Simulation summary

When oxygen vacancy near the a-Al2O3/a-InGa3Zn2O8 interface (within a-Al2O3, 0.7 Å beyond interface 1, first shell of 3 Al) is calculated with HSE06 hybrid DFT (remark: one site in one model; one charge is only metastable; a lower structure may be missing; this method missed its lab check), the (+2/0) charge transition level above the VBM of amorphous Al2O3 is 3.68 eV and the Ec − E(+2/0), amorphous Al2O3 is 1.76 eV. When the decomposition of CH2CCHC(CH2)O* into CH2CCHCCH2* and O* over Ni/Si-terminated NiSi(010) (lattice constants ordered b < a < c) is calculated with rev-vdW-DF2 (remark: not checked against measurements), the reaction energy for separately adsorbed reactants and products is -0.92 eV. We ran r2SCAN meta-GGA on an aluminum substitutional on indium (Al_In) in bixbyite In2O3 (indium site having 6 oxygen neighbours, mean distance 2.19 Å, excess of spin-up over spin-down worth 1 μB at charge +1 and 0 μB at charge 0, charge 0 relaxed to a metastable form) (remark: such energies were too low in their lab check) and found that its vertical optical emission energy, conduction band to defect, charge +1 before capture is 0.56 eV. When an O atom (bonded to 2 In, 1 Ga and 1 Zn; 3.63 Å from the defect) at interstitial H (charge -1; as H on metal; nearest metals In at 1.8 Å, In at 2.8 Å, Ga at 3.0 Å, Zn at 3.2 Å and In at 3.3 Å) in amorphous InGaZnO4 with a low mass density of 5.24 g cm⁻³ is calculated with HSE06 on r2SCAN geometries (remark: such values missed their lab check; a learned potential made the glass; usually not the lowest form at this charge; includes a lasting rearrangement of the glass), the nuclear quadrupole coupling constant C_Q of ¹⁷O is -1.83 MHz. We ran RPBE on rescaled rev-vdW-DF2 geometries on Ti in place of one Ta atom in the top plane of the Ta(110) surface (remark: the same calculation in rev-vdW-DF2 missed its lab check on pure metals) and found that its substitution energy of Ti for Ta relative to bulk Ti and bulk Ta is -0.16 eV and its energy of segregation from the corresponding site 4.6 Å deep to this site (negative if favorable) is -0.32 eV. When the reaction [C4H9O3P]H* + Hf(OtBu)4 → [C4H9O3P]Hf(OtBu)3* + tBuOH (Hf(OtBu)4 = tetrakis(tert-butoxo)hafnium) at a full inhibitor layer of butylphosphonic acid (bound by BuPO3H2 → PC4H10O3* + ½ H2; 5.4 per nm²), less one molecule per cell, on bare (111) face of copper (in-plane cell area 1.48 nm², pressure of the gas 10 Pa) is calculated with transition-state theory on optB88-vdW//r2SCAN+rVV10 (remark: not checked against measurements; a chelated product may be lower; a higher saddle may lie on the way; a product has no bond to the surface, and might desorb; an unconfirmed saddle; the reference layer relaxed to a lower form; with estimated vibrations), the log10 of the rate constant of the reverse reaction in s⁻¹ at 250 °C is -0.3. When an inhibitor layer of butyl(dimethylamino)dimethylsilane (bound by SiMe2(nBu)(NMe2) + H* → SiC6H15* + C2H7N) on OH-terminated amorphous SiO2 (4.1 OH nm⁻²) (simulation cell cross-section 1.45 nm²) is calculated with rev-vdW-DF2//r2SCAN+rVV10 (remark: r2SCAN+rVV10 missed its lab check on layers' densities and losses; one patch of a glass that a learned potential made; the slab has a lower form), the θ_sat, until sites run out or further molecules gain over 0.6 eV less than the first is 2.1 molecules per nm². When the etch step (*Si)SiHF2 + HF(g) → *SiH + SiHF3(g) (HF breaking the last Si-Si back bond) on Si(111) covered by 1 ML H (one per top Si atom) (1.15 nm^2 surface supercell) is calculated with transition-state theory on RPBE//r2SCAN+rVV10 (remark: r2SCAN+rVV10 missed its lab check on barriers), the base-10 logarithm of the forward rate per unoccupied site in s⁻¹, from the gas at 1 Torr, 25 °C is -21.3, the base-10 logarithm of the forward rate per unoccupied site in s⁻¹, from the gas at 1 Torr, 250 °C is -11.1 and the base-10 logarithm of the forward rate per unoccupied site in s⁻¹, from the gas at 1 Torr, 600 °C is -5.6. When the reaction O-H* + Hf(NMe2)4 → O-Hf(NMe2)3* + HNMe2 (Hf(NMe2)4 = tetrakis(dimethylamido)hafnium) at a full inhibitor layer of (dimethylamino)trimethylsilane (bound by SiMe3(NMe2) + H* → SiC3H9* + C2H7N; 3.4 per nm²), less one molecule per cell, on OH-terminated amorphous TiO2 (4.1 OH nm⁻²) (simulation cell cross-section 1.46 nm²) is calculated with r2SCAN+rVV10 (remark: one patch of a glass that a learned potential made), the transition-state Bader charge of the reacting O atom is -1.19 e, the transition-state Bader charge of the reacting H atom is 0.58 e, the transition-state Bader charge of the reacting Hf atom is 2.41 e and the transition-state Bader charge of the reacting N atom is -1.26 e. We ran r2SCAN ΔSCF on an In atom (neighbours O at 2.05, 2.08, 2.16, 2.19 and 2.21 Å; nearest metal In at 3.04 Å; 2.76 Å from the defect) at an O vacancy (charge +2; the missing O was bonded to 3 In; nearest metals In at 2.2 Å, In at 2.2 Å, In at 2.8 Å, In at 3.3 Å and In at 3.6 Å) in amorphous indium-zinc oxide (2:1 In:Zn) (remark: not checked against measurements; a learned potential made the glass; includes a lasting rearrangement of the glass; without the cell's charged background, about 0.2 eV higher per unit of positive charge) and found that its In 3d binding energy relative to the average for indium in the defect-free film is 0.35 eV. When the Si(OSiH3)3-OH cluster model of SiO2 at the second transition state of Si–O cleavage by F⁻(aq) (3 further explicit waters, etchant at 1 mol/L, associative path; at this point: Si-O breaks and H transfer) is calculated with ωB97M-V/SMD//B3LYP-D4, the WBI(Si–O_leaving) is 0.04, the intrinsic atomic orbital (IAO) charge on the Si center is 1.99 e and the IAO charge on the leaving O is -0.85 e. When Ge(OH)3–OGeH3 + H3O⁺(aq) (Ge–O acid hydrolysis, GeO2 cluster model) (associative attack at 1 molar etchant, with 3 more water molecules included explicitly) is calculated with r2SCAN-D4/SMD//B3LYP-D4 (remark: this method missed its lab check; probably too high, as the hydronium must stay beside the bond), the Gibbs free energy barrier at 25 °C (largest rise from the reactants or any preceding minimum) is 45.3 kJ mol⁻¹ and the log10 of the pseudo-first-order Eyring rate constant per bond in s⁻¹ at 25 °C and 1 mol/L etchant is 4.9. We ran B3LYP-D4/C-PCM on the transition state in the aqueous cleavage of the Si-O bond of Si(OSiH3)2(OH)-OSiH3 (a cluster model of SiO2) by HCl (3 further explicit waters, etchant at 1 mol/L, its parts already together, direct path with no adduct; at this point: Si-Cl forms, Si-O breaks and 2 H transfers) and found that its Si-O bond distance (bond to the leaving group) is 2.310 Å, its magnitude of the imaginary vibrational frequency is 151 cm-1, its forming Si–Cl bond distance is 2.176 Å and its ∠(incoming group···central atom–leaving group) is 178 deg. When EtOH adsorbed on fluorinated wurtzite ZnO(10-10), with 11.9 F per nm² (adsorbed without dissociation, 0.75/nm²) is calculated with r2SCAN+rVV10 (remark: the surface is metastable, as it has a lower form), the net Bader charge of the adsorbate is 0.06 e and the adsorption-induced vacuum level shift is -0.50 eV. When dissociative electron attachment to gas-phase LaF3 yielding F⁻ and LaF2 is calculated with CCSD(T)//ωB97X-D3(BJ) (remark: not checked against measurements), the thermodynamic threshold (T = 0 K) is 3.32 eV. When 2H-WSe2:V (P63/mmc, [V] = 5.0×10²⁰ cm⁻³, 3.12% of W sites) (bulk layered host at its undoped r2SCAN+rVV10 lattice constants, regularly spaced neutral dopants, without spin-orbit effects) is calculated with LAK on r2SCAN+rVV10 geometries (remark: not checked against measurements), the free holes per dopant is 1.